Within harmonic transition-state theory on rev-vdW-DF2, the dissociation of adsorbed RuOF3 into adsorbed RuOF2 and F on Ru(0001) (remark: this method missed its lab check on barriers) is found to have a log10 of the forward rate constant in s⁻¹ (200 °C) of 8.9, a log10 of the forward rate constant in s⁻¹ (300 °C) of 9.6, a log10 of the forward rate constant in s⁻¹ (400 °C) of 10.0 and a log10 of the backward rate constant in s⁻¹ (300 °C, per site at unit coverages) of 6.9.
Within harmonic transition-state theory on rev-vdW-DF2, the reaction MoCp2* → Mo(Cp)* + (Cp)* on Mo(111) (remark: this method missed its lab check on barriers) is found to have a log10 of the forward rate constant in s⁻¹ (200 °C) of 8.2, a log10 of the forward rate constant in s⁻¹ (300 °C) of 9.1, a log10 of the forward rate constant in s⁻¹ (400 °C) of 9.7 and a log10 of the backward rate constant in s⁻¹ (300 °C, per site at unit coverages) of 3.3.